r²SCAN+rVV10 gives TiCl4 adsorbed on non-crystalline RuO₂ skin on Ru(0001) carrying 3.8 OH groups per nm² (native oxide of ruthenium, modelled) (cell footprint 1.57 nm²) (remark: one patch of a glass that a learned potential made; the reference surface relaxed to a lower form) a Δμ per cell on adsorption (positive for positive end outward) of -0.62 e Å, an adsorption-induced work function change of 0.71 eV, a vibrational zero-point term in the adsorption energy of 0.01 eV and a harmonic-limit adsorption entropy at 250 °C, 1 bar of -176 J/(mol K).